Task: estimate the r2SCAN result for Li₉Ni₈Al₁₉ (P3̄1m) (no spin).
Answer: calculated band gap 0.0 eV

Experimentally, WTe2 (Pmn21) has a formation enthalpy of -38 kJ/mol (single crystal, 298.15 K, fluorine combustion calorimetry).
Q: What does r2SCAN+rVV10 give for tungsten ditelluride (R3m)?
A: The energy of formation is -0.1 eV/atom.

Task: estimate the RPBE result for the (0 1 0) facet of PtGe₄ (Ccce).
Answer: adsorption energy of whole O2 in RPBE -0.71 eV

Q: What does r2SCAN give for Ta₅C₄N (R3̄m)?
A: The calculated band gap is 0.0 eV.

Q: What does r2SCAN+U give for Ba₂Bi₂O₅ (Pbam)?
A: The calculated least direct gap is 1.38 eV.

Task: estimate the r2SCAN result for the (1 0 2) facet of Ba₆Pt₅Te₁₆ (C2/m) (remark: may be polar).
Answer: surface energy 0.3 J/m2

Task: estimate the r2SCAN+rVV10 result for the (1 1 2) facet of arsenic pentoxide (Pnma) (remark: perhaps lowered by a distortion).
Answer: surface energy 0.9 J/m2

Task: estimate the r2SCAN result for BaCd₃S₄ (P2/c).
Answer: energy of formation -1.1 eV/atom

Q: What does r2SCAN+rVV10 give for the (0 0 1) facet of CsIr₂As₂ (I4/mmm) (another cut)?
A: The surface energy is 0.7 J/m2.

Q: What does r2SCAN+rVV10 give for (S₁₂)(CO₂) (R3̄m)?
A: The volume is 25 Å³/atom.

Task: estimate the PBEsol result for CsBaBi2Nb3O12 (R32).
Answer: volume 18 Å³/atom

Task: estimate the r2SCAN result for TaNb₂O₆ (P2₁/c).
Answer: bulk modulus 237 GPa

Task: estimate the HSE06 result for K2Pb3O4 (P1).
Answer: calculated least direct gap 2.34 eV

Q: What does r2SCAN+rVV10 give for NaGdAu₁₄Se₁₆ (C2/m)?
A: The calculated band gap is 0.1 eV.

Q: What does r2SCAN+rVV10 give for Nb₂B₃Sb (Cmcm)?
A: The volume is 13 Å³/atom.

Q: What does r2SCAN+rVV10 give for the (0001) surface of CsYO2 (R-3m)?
A: The ionization energy is 2.2 eV.